{"compound": "Ti3Ir2In3", "space_group": "P-62m", "method": "BEEF-vdW", "remark": "doubtful: it includes the strain energy of another functional's geometry", "formation energy [eV per atom]": -0.46}
{"compound": "In4AlN2As3", "space_group": "No. 160", "system": "(11-20) facet, slab thickness = 3.9 Å", "method": "HSE12", "calculated band gap [eV]": 2.75}
{"compound": "V3Al", "space_group": "No. 65", "system": "(010) facet, slab thickness = 4.2 Å", "method": "WC", "remark": "doubtful: it includes the strain energy of another functional's geometry", "surface energy [J/m²]": 2.16}
{"compound": "Pt2Ag3", "space_group": "No. 139", "system": "(101) facet, slab thickness = 11.0 Å", "method": "SevenNet-0 (machine-learned potential)", "surface energy [J/m²]": 1.30}